Calculated properties

r2SCAN on HSE06 geometries predicts that a pair made of substitutional N and substitutional Ge (NSi–GeSi) in silicon-I (charge 0, spin 1/2, about C3v symmetry, nucleus: Si with 4 Si at 2.35 to 2.36 Å, 7.8 Å from the atom with the most spin, mean of 3 alike) (remark: sensitive to the k-mesh) has an integrated spin magnetization in the atom's Voronoi volume of 0.004 electrons.